- MnAu3In in P21/m: r²SCAN+rVV10 (remark: doubtful: it includes the strain energy of another functional's geometry) ΔEf -0.25 eV per atom
- G-phase MnAl12: PBEsol V/N 15.7 Å^3/atom
- SrCa3Co2Ag2N2 in Fmmm: HSE06 V/N 18.9 Å^3/atom
- CdCu4O5 in I4/mmm: SevenNet-0 (machine-learned potential) (remark: without LO-TO splitting) top zone-centre optical mode 507 1/cm
- Pb8S5SeTe2 in P2/m: PET-MAD-S 1.6 (machine-learned potential) lowest zone-center optical phonon frequency (negative if imaginary) -47.15 1/cm
- CS2 in Cmce, +3% biaxial strain in the (010) plane: r²SCAN+D3(BJ) elastic strain energy 1.153 meV atom⁻¹, mean in-plane normal stress in the tension-positive convention 0.215 GPa
- ZrTi2NiSi4 in Pm: WC computed E_gap 0.00 eV
- MgHg2STe2 in Cm, under an applied pressure of 2 GPa: HSE06 longest Mg–neighbour distance in the first coordination sphere 2.401 angstrom, dilatation ΔV/V -4.083 %
- Tl2PbBr4 in C2/m: vdW-DF3-opt2 computed Eg (direct) 2.162 eV
- NiSiS2Se in C2/m: HSE06 computed Eg (direct) 2.813 eV
- AgZn5 in Cmmm, -2.25% axial strain along [010] at fixed cross-section: PBEsol electronic density of states near the Fermi level (within about 0.2 eV) 0.294 states/eV per atom, elastic strain energy 3.452 meV atom⁻¹, uniaxial tensile stress (negative in compression) -3.348 GPa
- Ca2Pd6Ga in C2/m, uniaxial strain ε = +1% along [100]: r2SCAN unit-cell edge length a 9.805 angstrom, length of lattice vector b 5.652 angstrom, lattice parameter c 6.084 angstrom, calculated density 8.036 g/cc, mean NN distance 2.586 angstrom, shortest bond length from Pd to its first coordination sphere 2.460 angstrom